Computed values

Calculations on CuAl3As2Se2 (#115) with GGA-PBEsol yield a harmonic average of the effective mass of holes over crystal directions of 0.348 m0, a VRH shear modulus G of 33.45 GPa, a Young's modulus (Voigt–Reuss–Hill average) of 87.00 GPa, an elastic stiffness constant C11 of 128.0 GPa and an elastic stiffness constant C12 of 34.00 GPa.
With LMBJ, we obtain for MgLu2SiO6 (#148) (remark: doubtful) a harmonic average of the effective mass of holes over crystal directions of 2.886 m0.
Calculations on RbMgAuSe2 (#13) with r2SCAN+D3(BJ)+SOC (remark: doubtful) yield a harmonic average of the effective mass of holes over crystal directions of 0.600 m0.
Calculations on Rb3Sc3Te4Se2 (#12) with r2SCAN+D3(BJ)-ATM yield a harmonic average of the effective mass of holes over crystal directions of 0.356 m0 and a RbScTe2–RbScSe2 mixing energy (R-3m endmembers as reference) of 14.68 meV per atom.
With r2SCAN-L, we obtain for LuInC3N6 (#161) a harmonic average of the effective mass of holes over crystal directions of 1.395 m0.
Calculations on In2AlGa3P6 (#1) with r2SCAN+D3(BJ)-ATM yield a harmonic average of the effective mass of holes over crystal directions of 0.240 m0.
Calculations on Al5PAs4 (#119) with rev-vdW-DF2 yield a harmonic average of the effective mass of holes over crystal directions of 0.254 m0, a VRH shear modulus G of 41.80 GPa, a Young's modulus (Voigt–Reuss–Hill average) of 104.7 GPa, an elastic stiffness constant C11 of 134.4 GPa and an elastic stiffness constant C12 of 25.94 GPa.
With PBEsol+U, we obtain for Be2CdZnTe4 (P3m1) a harmonic average of the effective mass of holes over crystal directions of 0.329 m0, a VRH shear modulus G of 24.38 GPa, a Young's modulus (Voigt–Reuss–Hill average) of 63.00 GPa, an elastic stiffness constant C11 of 81.42 GPa and an elastic stiffness constant C12 of 32.81 GPa.
With r²SCAN, we obtain for SrCa3SiGeO8 (#5) (remark: doubtful) a harmonic average of the effective mass of holes over crystal directions of 1.930 m0.
With r2SCAN+rVV10, we obtain for GaAlSb2 (#122) a harmonic average of the effective mass of holes over crystal directions of 0.143 m0.
With GGA-PBEsol, we obtain for CsRhTe2 (R-3m) a harmonic average of the effective mass of holes over crystal directions of 0.239 m0, a VRH shear modulus G of 24.45 GPa, a Young's modulus (Voigt–Reuss–Hill average) of 62.39 GPa, an elastic stiffness constant C11 of 99.38 GPa and an elastic stiffness constant C12 of 31.78 GPa.
With r²SCAN, we obtain for Hg2Mg4SeTe5 (P3m1) (remark: doubtful: the gap is so narrow that the bands may be inverted) a harmonic average of the effective mass of holes over crystal directions of 0.245 m0.